When a Zn atom (bonded to 4 O; 3.33 Å from the defect) at an O vacancy holding one H (charge -1; as H on metal; the missing O was bonded to 3 Ga; nearest metals Ga at 1.5 Å, Ga at 2.0 Å, Zn at 2.7 Å, Ga at 2.8 Å and Zn at 3.4 Å) in amorphous Ga-Zn oxide (Ga:Zn = 2:1) is calculated with LAK on r2SCAN geometries (remark: such values missed their lab check; a learned potential made the glass; metals trap two of the electrons), the ⁶⁷Zn NQCC (C_Q) is 16.6 MHz.
We ran RPBE ΔSCF on r2SCAN+rVV10 geometries on a C atom (bonded to O and 2 Co; one of 2 alike) of intact adsorbed Co2(CO)8 on adsorbate-free Cu(111) (θ = 1.14 nm⁻²) (remark: not checked against measurements; at best metastable, as a reacted form is lower) and found that its ΔBE(C 1s) vs. C bonded to O and 2 Co in Co2(CO)8(g) (adsorbate-free surface work function added) is -2.60 eV.
When an O atom (bonded to 1 In and 4 Zn at 1.99 to 2.31 Å) in amorphous indium zinc oxide with an atomic In:Zn ratio of 1:3 (pristine, quenched model 7) is calculated with HSE06 on r2SCAN geometries (remark: such values missed their lab check; a learned potential made the glass), the ¹⁷O quadrupolar coupling constant C_Q is 2.06 MHz.
We ran dielectric-dependent range-separated hybrid r2SCAN on sulfur substituting for selenium in a free-standing black-phosphorus-like puckered GeSe monolayer and found that its equilibrium charge state at midgap is 0.00 e and its only stable defect charge is 0.00 e.